First-principles data

CH3ON5 (Cc); r²SCAN+rVV10; n-type DOS effective mass: 4.8 m₀; effective density of states at the conduction band edge at 300 K: 2.7e+20 cm⁻³; energy difference between the first and second conduction bands: 0.00 eV; mh: 9.5 m₀; hole DOS effective mass: 8.5 m₀; effective valence band density of states (300 K): 6.2e+20 cm⁻³
Tl2P2S6 (Immm); r²SCAN; n-type DOS effective mass: 2.5 m₀; effective density of states at the conduction band edge at 300 K: 1e+20 cm⁻³; energy difference between the first and second conduction bands: 0.70 eV; mh: 1.7 m₀; hole DOS effective mass: 4.9 m₀; effective valence band density of states (300 K): 2.7e+20 cm⁻³
Tl3Nd2DyTe6 (C2/m); r²SCAN+rVV10; n-type DOS effective mass: 2.3 m₀; effective density of states at the conduction band edge at 300 K: 8.7e+19 cm⁻³; energy difference between the first and second conduction bands: 0.13 eV; mh: 0.22 m₀; hole DOS effective mass: 0.22 m₀; effective valence band density of states (300 K): 2.5e+18 cm⁻³
ordered WSe1.5S0.5 (P-6m2, #187); r²SCAN+rVV10; n-type DOS effective mass: 0.95 m₀; effective density of states at the conduction band edge at 300 K: 2.3e+19 cm⁻³; energy difference between the first and second conduction bands: 0.95 eV; mh: 0.84 m₀; hole DOS effective mass: 0.80 m₀; effective valence band density of states (300 K): 1.8e+19 cm⁻³
SrYGa (Pnma); r²SCAN; n-type DOS effective mass: 0.50 m₀; effective density of states at the conduction band edge at 300 K: 8.8e+18 cm⁻³; energy difference between the first and second conduction bands: 0.25 eV; mh: 0.46 m₀; hole DOS effective mass: 0.76 m₀; effective valence band density of states (300 K): 1.7e+19 cm⁻³
CuCo2(AsO4)2 (P-1, #2); r²SCAN+U; n-type DOS effective mass: 8.8 m₀; effective density of states at the conduction band edge at 300 K: 6.6e+20 cm⁻³; ΔE to next CB (same spin): 2.10 eV; mh: 4.4 m₀; hole DOS effective mass: 4.9 m₀; effective valence band density of states (300 K): 2.8e+20 cm⁻³
theta-aluminum oxide (C2/m, #12); r²SCAN; n-type DOS effective mass: 0.40 m₀; effective density of states at the conduction band edge at 300 K: 6.3e+18 cm⁻³; energy difference between the first and second conduction bands: 2.56 eV; mh: 3.2 m₀; hole DOS effective mass: 4.2 m₀; effective valence band density of states (300 K): 2.1e+20 cm⁻³
Ca5SiO4(AsO4)2 (P2_12_12_1, #19); r²SCAN; n-type DOS effective mass: 0.53 m₀; effective density of states at the conduction band edge at 300 K: 9.8e+18 cm⁻³; energy difference between the first and second conduction bands: 0.43 eV; hole DOS effective mass: 22 m₀; effective valence band density of states (300 K): 2.6e+21 cm⁻³; splitting of the top two valence bands: 0.00 eV
C14H10CdN2O5 (P2/c, #13); r²SCAN+rVV10; n-type DOS effective mass: 5.7 m₀; effective density of states at the conduction band edge at 300 K: 3.4e+20 cm⁻³; energy difference between the first and second conduction bands: 0.00 eV; mh: 45 m₀; hole DOS effective mass: 18 m₀; effective valence band density of states (300 K): 1.9e+21 cm⁻³
CuSe2Br6 (P-1, #2); r²SCAN+rVV10; n-type DOS effective mass: 3.5 m₀; effective density of states at the conduction band edge at 300 K: 1.6e+20 cm⁻³; ΔE to next CB (same spin): 0.92 eV; mh: 2.5 m₀; hole DOS effective mass: 4.7 m₀; effective valence band density of states (300 K): 2.6e+20 cm⁻³
LiMn2F6 (C2); r²SCAN+U; n-type DOS effective mass: 6.2 m₀; effective density of states at the conduction band edge at 300 K: 3.9e+20 cm⁻³; ΔE to next CB (same spin): 3.33 eV; energy offset to the CBM of the other spin channel: 2.19 eV; mh: 6.8 m₀; hole DOS effective mass: 8.6 m₀
K6H5Cl (C2/m, #12); r²SCAN; n-type DOS effective mass: 2.1 m₀; effective density of states at the conduction band edge at 300 K: 7.6e+19 cm⁻³; energy difference between the first and second conduction bands: 0.30 eV; mh: 5.2 m₀; hole DOS effective mass: 11 m₀; effective valence band density of states (300 K): 9.7e+20 cm⁻³